Simulation summary

compound	space group	case	functional	remark	result
ZrTiNb	I212121	-	r²SCAN	-	Vzz(Zr) 6.50 ×10²¹ V/m²; ηQ(Zr) 0.17; size of the Zr NMR quadrupolar coupling CQ 27.6 MHz; highest NQR transition frequency for Zr 8.24 MHz; Vzz(Ti) 2.58 ×10²¹ V/m²; ηQ(Ti) 0.83
cubic SiGe(110)/tetragonal ZnSiAs2(110) interface	-	-	r2SCAN+rVV10 with HSE06 band edges	not checked against measurements	valence band offset Ev(film) − Ev(substrate) 0.48 eV; conduction band offset Ec(film) − Ec(substrate) -0.21 eV
Ti2AuB2	Cmmm	-	r²SCAN	-	size of the Au NMR quadrupolar coupling CQ 175 MHz; highest NQR transition frequency for Au 91.9 MHz; ηQ(B) 0.22
huanzalaite (MgWO4)	-	Nb_W, defect formation energy minimized over growth conditions	r2SCAN with HSE06 band edges	-	defect formation energy E^f for a mid-gap Fermi level 0.55 eV
ordered Mg0.5Zn0.5S	Cm	-	r²SCAN	-	root-mean-square displacement of sulfur atoms along a at 298 K 0.099 Å; S rms displacement from equilibrium along b, ⟨u_b²⟩^(1/2), at 298 K 0.100 Å; u_rms of S along c at 298 K 0.099 Å
NiS2O6F2	P-3	-	GW (G0W0 from r2SCAN)	-	abs(E_CBM↑ − E_CBM↓) 1.64 eV
CaIrSn	P4/nmm	Mössbauer signal from 193Ir nuclei	r2SCAN+rVV10	-	Ir quadrupole splitting 0.35 mm/s; Vzz(Ir) 2.28 ×10²¹ V/m²; ηQ(Ir) 0.00
HfPd5Pt6	P2/m	-	r²SCAN	-	Vzz(Hf) -7.63 ×10²¹ V/m²; size of the Hf NMR quadrupolar coupling CQ 622 MHz; highest NQR transition frequency for Hf 122 MHz
cubic TiW(100) [bcc (100)]/orthorhombic BiF3(010) Schottky contact	-	-	r2SCAN+rVV10 with HSE06 band edges	this method failed a lab check: a barrier's change between two metals on one substrate	ΦBn 0.77 eV
CsHgPuSe3	Cmcm	-	r2SCAN+rVV10	-	size of the Hg NMR quadrupolar coupling CQ 183 MHz; highest NQR transition frequency for Hg 92.3 MHz
Co5Ni3	I-4m2	-	r2SCAN + SOC	-	magnetic anisotropy energy density -0.097 MJ/m³; magnetic anisotropy energy (MAE) -0.0065 meV per magnetic atom
W0.64Ta0.36 glass	-	-	r²SCAN	a learned potential made the glass; the density missed its lab check	elastic modulus (E) 170.988 GPa
NaCuZrS3	Cmcm	-	HSE06 + SOC	-	intrinsic S at T = 600 K (DOS scattering model) 336 μV K⁻¹
AgHgCdCl5	C2/c	-	r2SCAN+rVV10	-	Vzz(Hg) -35.1 ×10²¹ V/m²; ηQ(Hg) 0.40; size of the Hg NMR quadrupolar coupling CQ 328 MHz; highest NQR transition frequency for Hg 168 MHz
SmOsSi3	I4mm	Mössbauer signal from 189Os nuclei	r²SCAN	-	Mössbauer quadrupole coupling of osmium -4.81 mm/s; Vzz(Os) -6.76 ×10²¹ V/m²; ηQ(Os) 0.00
ZrIrIn2	Cmcm	-	r²SCAN	-	size of the Ir NMR quadrupolar coupling CQ 364 MHz; highest NQR transition frequency for Ir 182 MHz
ScCoZn	P-62m	-	r2SCAN + SOC	-	orbital moment of Sc for a-axis magnetisation -0.005 μ_B
4H-SiC with an amorphous Ti0.7Ta0.3O2.15 overlayer	-	-	r²SCAN	a learned potential made the glass	insulator density 4.499 g/cc; electronic dielectric constant of the gate insulator 4.361
Ca5Al	C2/m	-	r²SCAN	-	maximum ρλ over the transport axes 46.9 ×10⁻¹⁶ Ω m²
Sc4AuSnN2	P-6m2	Mössbauer signal from 197Au nuclei	r²SCAN	-	Au quadrupole splitting -3.54 mm/s; Vzz(Au) -33.3 ×10²¹ V/m²; ηQ(Au) 0.00
CrTaO4	P2/c	-	r2SCAN + SOC	-	chromium orbital moment m_orb for the [0.22 0 1] spin direction -0.031 μ_B
hexagonal Os(0001) grown on rhombohedral LaSb5O12(10-14)	-	-	r2SCAN+rVV10	-	interfacial dipole -0.28 eV
Ti6FeNi	I4/mmm	-	r2SCAN + SOC	-	orbital magnetic moment of iron with spins along c 0.019 μ_B; orbital moment of Fe for a-axis magnetisation 0.016 μ_B
Si	-	C_i–C_i complex	r²SCAN	-	binding energy (C_i[0] + C_i[0] -> (C_i–C_i)[0], positive if bound) 3.03 eV
Rb2K2F5	Cmce	-	r²SCAN	-	magnon stiffness constant D 126 meV Å²; exchange stiffness 0.29 pJ/m
Ca2FePt3Ge4	P-4m2	-	r²SCAN	-	Vzz(Fe) -0.87 ×10²¹ V/m²
Y2Co5B4	Fmmm	-	r²SCAN	-	Curie transition temperature 148 K; mean-field critical temperature 168 K; θCW 168 K; energy span of the magnon dispersion 214 meV; magnon stiffness constant D 1370 meV Å²; exchange stiffness 2.3 pJ/m
O-Hf glass (33.3 at.% Hf, balance O)	-	Cu_Hf, arithmetic mean over sites	HSE	this method failed its lab check; a learned potential made the glass	(−/2−) thermodynamic transition level above the valence band edge 1.50 eV; (−/2−) thermodynamic transition level below the conduction band edge 4.12 eV; (2−/3−) thermodynamic transition level above the valence band edge 3.65 eV; (2−/3−) thermodynamic transition level below the conduction band edge 1.97 eV
ZrIr3	P63/mmc	-	r²SCAN	-	size of the Ir NMR quadrupolar coupling CQ 149 MHz; highest NQR transition frequency for Ir 74.8 MHz
Y11Pt4Ga9	Cmmm	-	r²SCAN	-	Vzz(Pt) 36.5 ×10²¹ V/m²; ηQ(Pt) 0.57
MgIrIn2	Cmcm	-	r²SCAN	-	size of the Ir NMR quadrupolar coupling CQ 149 MHz; highest NQR transition frequency for Ir 82.0 MHz
Ba2LaSnS5	Cmc21	-	HSE06 + SOC	-	Seebeck coefficient at zero doping and T = 300 K 2 μV K⁻¹